one Ti adatom on graphene stretched biaxially by 1.5%
functional: PBEsol
remark: the same calculation in r2SCAN+rVV10 missed its lab check on barriers; a closer site of lower spin may have been missed
hopping barrier along the easiest diffusion direction: 0.707 eV

lone Hf ad-atom on Ag(100)
functional: RPBE
remark: the same calculation in r2SCAN+rVV10 missed its lab check on barriers
hopping barrier along the easiest diffusion direction: 0.639 eV
exchange diffusion barrier with a surface atom: 0.147 eV

lone Pb ad-atom on W(100)
functional: r2SCAN+rVV10
remark: this method missed its lab check on barriers; the program warned about an electronic state; the slab's magnetism may be an artefact
hopping barrier along the easiest diffusion direction: 0.868 eV
exchange diffusion barrier with a surface atom: 1.793 eV

lone Sb ad-atom on Ni(100)
functional: RPBE
remark: the same calculation in r2SCAN+rVV10 missed its lab check on barriers
hopping barrier along the easiest diffusion direction: 0.729 eV
exchange diffusion barrier with a surface atom: 1.179 eV

a single Au adatom on Cu(100) under 3% of biaxial compression
functional: PBEsol
remark: not checked against measurements
hopping barrier along the easiest diffusion direction: 0.553 eV
exchange diffusion barrier with a surface atom: 1.123 eV

lone Cl ad-atom on Rh(100)
functional: PBEsol
remark: the same calculation in r2SCAN+rVV10 missed its lab check on barriers
hopping barrier along the easiest diffusion direction: 0.270 eV

lone In ad-atom on Zr(0001)
functional: PBEsol
remark: the same calculation in r2SCAN+rVV10 missed its lab check on barriers
hopping barrier along the easiest diffusion direction: 0.082 eV

Bi_1 on monolayer WSe2
functional: PBEsol
remark: the same calculation in r2SCAN+rVV10 missed its lab check on barriers; a closer site of lower spin may have been missed
hopping barrier along the easiest diffusion direction: 0.039 eV

a single In adatom on bare α-quartz SiO2(0001), closed by siloxane bridges
functional: PBEsol
remark: the same calculation in r2SCAN+rVV10 missed its lab check on barriers
hopping barrier along the easiest diffusion direction: 0.057 eV

single gallium adatom supported on monolayer PtSe2 in the 1T phase
functional: PBEsol
remark: the same calculation in r2SCAN+rVV10 missed its lab check on barriers
hopping barrier along the easiest diffusion direction: 0.286 eV

single tungsten adatom on Ru(0001) whose surface layer is a quarter Ge
functional: RPBE
remark: not checked against measurements; the added element's arrangement is assumed
hopping barrier along the easiest diffusion direction: 0.754 eV
exchange diffusion barrier with a surface atom: 0.936 eV

lone C ad-atom on Re(0001)
functional: r2SCAN+rVV10
remark: this method missed its lab check on barriers
hopping barrier along the easiest diffusion direction: 0.477 eV